DFT results

- MgHf<sub>2</sub>Ti in #123: LAK ΔE<sub>f</sub> 0.07 eV atom⁻¹
- ordered Rb<sub>0.5</sub>K<sub>0.5</sub>CaAs in #99: HSE06 ΔE<sub>f</sub> -0.95 eV atom⁻¹
- Hg<sub>7</sub>S<sub>4</sub>Te<sub>3</sub> in #160: r2SCAN ΔE<sub>f</sub> -0.18 eV atom⁻¹
- CaZnIn<sub>5</sub> in #123: r2SCAN ΔE<sub>f</sub> -0.22 eV atom⁻¹
- Sc<sub>3</sub>Au<sub>2</sub>Pt in #123: mBEEF ΔE<sub>f</sub> -1.12 eV atom⁻¹
- Mn<sub>3</sub>ZnS<sub>2</sub>Te<sub>2</sub> in #160: LDA (remark: not the ground state; doubtful: it includes the strain energy of another functional's geometry) ΔE<sub>f</sub> -0.21 eV atom⁻¹
- InAl<sub>3</sub>As<sub>3</sub>N in #6: HSE06 ΔE<sub>f</sub> -0.44 eV atom⁻¹
- LiGaC in #216: PBEsol+D3(BJ) ΔE<sub>f</sub> 0.09 eV atom⁻¹
- KY<sub>2</sub>F<sub>7</sub> in #65: LDA ΔE<sub>f</sub> -4.09 eV atom⁻¹
- TaGeSe<sub>2</sub> in #187: LDA ΔE<sub>f</sub> -0.50 eV atom⁻¹
- KLiZnS2 in I-4m2: PBEsol ΔE<sub>f</sub> -1.15 eV atom⁻¹
- ordered Ba<sub>0.5</sub>Ca<sub>0.5</sub>PtO<sub>3</sub> in #38: r2SCAN+D3(BJ)-ATM ΔE<sub>f</sub> -1.70 eV atom⁻¹